Calculated properties

crystal & symmetry & theory & result \\
\hline
WS$_{2}$ & P6$_{3}$/mmc & SevenNet-l3i5+D3(BJ) (machine-learned potential) & elastic constant C44 10.47 GPa; Poisson's ratio (Hill average) 0.284 \\
ZnCdSe$_{2}$ & P3m1 & MACE-MPA-0 (machine-learned potential) & elastic constant C44 15.05 GPa \\
RbCsF$_{2}$ & P4/mmm & SevenNet-l3i5+D3(BJ) (machine-learned potential) & elastic constant C44 2.27 GPa; Poisson's ratio (Hill average) 0.356 \\
NbOsCo3Cu3 & P-4m2 & SevenNet-l3i5 (machine-learned potential) & elastic constant C44 50.33 GPa \\
CdGeN2 & R3m & PET-OMAD-S (machine-learned potential) & elastic constant C44 42.01 GPa \\
Ga$_{2}$Cu$_{4}$Hf$_{3}$ & P-62m & PET-OMAD-S (machine-learned potential) & elastic constant C44 88.93 GPa; Poisson's ratio (Hill average) 0.289; longitudinal speed of sound in a polycrystal 4.398 km/s; transverse speed of sound in a polycrystal 2.394 km/s; elastic Debye temperature 320.1 K \\
Ni$_{2}$CoFe & P-3m1 & EAM (force field) & elastic constant C44 57.56 GPa; Poisson's ratio (Hill average) 0.326; longitudinal speed of sound in a polycrystal 5.349 km/s; transverse speed of sound in a polycrystal 2.717 km/s; elastic Debye temperature 406.4 K \\
AlAgPtCo & P4mm & SevenNet-l3i5 (machine-learned potential) & elastic constant C44 58.17 GPa; Poisson's ratio (Hill average) 0.409; longitudinal speed of sound in a polycrystal 4.671 km/s; transverse speed of sound in a polycrystal 1.833 km/s; elastic Debye temperature 255.1 K \\
Ag3Li3Ga2 & P-6m2 & MACE-MPA-0 (machine-learned potential) & elastic constant C44 22.63 GPa \\
Ag$_{3}$FBr$_{2}$ & P-3m1 & SevenNet-0 (machine-learned potential) & elastic constant C44 6.31 GPa \\
Co$_{2}$RhNb & P4/mmm & PET-OMat-S (machine-learned potential) & elastic constant C44 166.0 GPa; Poisson's ratio (Hill average) 0.263; longitudinal speed of sound in a polycrystal 6.246 km/s; transverse speed of sound in a polycrystal 3.541 km/s; elastic Debye temperature 497.7 K \\
FeNiO2 & P4/mmm & MACE-MPA-0 (machine-learned potential) & elastic constant C44 80.35 GPa; Poisson's ratio (Hill average) 0.342; longitudinal speed of sound in a polycrystal 6.993 km/s; transverse speed of sound in a polycrystal 3.425 km/s; elastic Debye temperature 527.3 K \\
Zn$_{5}$CdSTe$_{5}$ & P3m1 & PET-MAD-S 1.6 (machine-learned potential) & elastic constant C44 18.23 GPa; Poisson's ratio (Hill average) 0.301; longitudinal speed of sound in a polycrystal 3.744 km/s; transverse speed of sound in a polycrystal 1.996 km/s; elastic Debye temperature 218.6 K \\
AgCu2Al2 & R3m & PET-OMat-S (machine-learned potential) & elastic constant C44 29.80 GPa; Poisson's ratio (Hill average) 0.370; longitudinal speed of sound in a polycrystal 4.734 km/s; transverse speed of sound in a polycrystal 2.150 km/s; elastic Debye temperature 295.5 K \\
SnMgCSe & R3m & MACE-MPA-0 (machine-learned potential) & elastic constant C44 4.76 GPa; Poisson's ratio (Hill average) 0.360; longitudinal speed of sound in a polycrystal 4.152 km/s; transverse speed of sound in a polycrystal 1.944 km/s; elastic Debye temperature 232.4 K \\
Pd$_{3}$Co$_{5}$ & P-6m2 & MACE-MPA-0 (machine-learned potential) & elastic constant C44 50.55 GPa; Poisson's ratio (Hill average) 0.329; longitudinal speed of sound in a polycrystal 5.181 km/s; transverse speed of sound in a polycrystal 2.616 km/s; elastic Debye temperature 373.4 K \\